DFT results

[PBEsol] Ge2C (P3m1), at 6 GPa: lattice parameter along the a axis = 3.175 angstrom, length of lattice vector c = 19.51 angstrom, crystallographic density D_x = 6.135 g cm⁻³, shortest Ge–X distance (X in the first shell) = 1.950 angstrom, relative change in volume ΔV/V_0 = -4.925 %
[LDA] AlBNAs (R3m), -2.25% biaxial strain in the (10-10) plane: frequency of the lowest Γ-point optical mode (negative values denote imaginary frequencies) = 147.6 cm-1